Formula; Symmetry; Functional; Result
BaAu2(SO4)4; C2/m; DFT-r2SCAN; "S rms displacement from equilibrium along a, ⟨u_a²⟩^(1/2), at 298 K 0.153 Å; b-axis RMS displacement of S at 298 K 0.098 Å; rms thermal displacement of S atoms parallel to c at 298 K 0.144 Å; O rms displacement from equilibrium along a, ⟨u_a²⟩^(1/2), at 298 K 0.169 Å; b-axis RMS displacement of O at 298 K 0.127 Å; rms thermal displacement of O atoms parallel to c at 298 K 0.165 Å"
barium gold gallium nitride Ba6AuGa2N; P2_1/c, No. 14; DFT-r2SCAN; "principal component of the electric field gradient at the gold site 4.63 ×10²¹ V/m²; η_Q(Au) 0.53; magnitude of e²qQ/h at the Au site 61.3 MHz; highest zero-field quadrupole resonance frequency of the Au nuclei 32.1 MHz"
lithium gadolinium antimonide Li3GdSb2; P-3m1, No. 164; r2SCAN+SOC; orbital magnetic moment of gadolinium with spins along [0.02 0.05 1] 0.019 μ_B
barium copper mercury oxide Ba2CuHgO4; P4/mmm, No. 123; r2SCAN+U; "principal component of the electric field gradient at the mercury site -78.9 ×10²¹ V/m²; η_Q(Hg) 0.00; magnitude of e²qQ/h at the Hg site 739 MHz; highest zero-field quadrupole resonance frequency of the Hg nuclei 369 MHz"